AgBiFr2 [No. 63] by HSE06 -> calculated bandgap 1.0 eV
Cs3Na3Sb2 [No. 115] by r²SCAN+rVV10 -> calculated bandgap 0.7 eV